We ran r2SCAN+rVV10 on the etch step (*Si)2(*SiH)SiF + H2O2(g) → (*Si)(*SiH)SiF(OH) + *Si(OH) (H2O2 breaking the Si-Si back bond) on Si(100)-(2×1), with one H on each dimer atom (1.18 nm² cell) and found that its zero-point correction to the adsorption energy before reaction is 0.05 eV and its zero-point correction to the reaction energy (from the separated reactants to the product) is 0.07 eV. We ran r2SCAN+rVV10 on the etch step NF3(g) → 3 F (each on 1 Si) + N (on 1 N), with the surface's Si-N parted (NF3 breaking its N-F bond) on clean (0001)-oriented β-Si3N4 surface (1.50 nm² cell) (remark: the surface is metastable, as it has a lower form) and found that its zero-point correction to the adsorption energy before reaction is 0.07 eV and its zero-point correction to the reaction energy (from the separated reactants to the product) is 0.05 eV. We ran r2SCAN+rVV10 on the etch step ClF3(g) → ClF2 (on 1 O) + F (on 1 Ti) (ClF3 breaking its Cl-F bond) on clean TiO2(110) (rutile) (1.15 nm² cell) (remark: sensitive to the slab's thickness) and found that its zero-point correction to the adsorption energy before reaction is 0.02 eV and its zero-point correction to the reaction energy (from the separated reactants to the product) is 0.02 eV. We ran r2SCAN+rVV10 on the reaction O-SiH2(NHtBu)* + H2O → O-SiH2(OH)* + tBuNH2 (co-reactant's ligand exchange; following O-H* + SiH2(NHtBu)2 → O-SiH2(NHtBu)* + tBuNH2; the grafted Si is bonded to one O of the surface) on α-cristobalite SiO2(101) with 4.9 single silanols per nm² (1.63 nm² cell) and found that its zero-point correction to the adsorption energy before reaction is 0.10 eV and its zero-point correction to the reaction energy (from the separated reactants to the separated products) is 0.12 eV. We ran r2SCAN+rVV10 on the etch step (*Si)SiCl3 + HCl(g) → *SiH + SiCl4(g) (HCl breaking the last Si-Si back bond; once the site has reacted with 2 Cl2) on Si0.5Ge0.5(100)-(2×1) with its dimer atoms each bearing one Cl (1.22 nm² cell) (remark: includes the strain of a crowded layer; one random arrangement of the alloy) and found that its zero-point correction to the adsorption energy before reaction is 0.03 eV. We ran r2SCAN+rVV10 on the reaction H2(g) + Cl* → H* + HCl(g) (exchange with a surface group; the two bonds swap partners) at a surface C atom at a step's edge on otherwise H-terminated 4H-SiC(0001) with bilayer steps (a neighbouring C bears H, 2.62 nm² cell) and found that its zero-point correction to the adsorption energy before reaction is 0.05 eV. We ran r2SCAN+rVV10 on the reaction NH2(g) + H* → NH3(g) (abstraction by a radical) at a surface N adatom on H-covered AlN(0001)-(2×2) surface with N adatoms (1.00 nm² cell) (remark: the surface has already gained unpaired spins) and found that its zero-point correction to the adsorption energy before reaction is 0.15 eV.